Computed values

second variant of the (112̄4) grain boundary in ruthenium with its loosely packed atom missing by PET-MAD (a learned potential) => segregation energy per defect -0.181 eV, grain boundary energy 2.83 J/m^2, excess volume 0.599 Å
Ru (314̄0) grain boundary with O at interstitial site 1 by PET-MAD (a learned potential) => segregation energy per defect -1.55 eV, grain boundary energy 0.957 J/m^2, excess volume 0.354 Å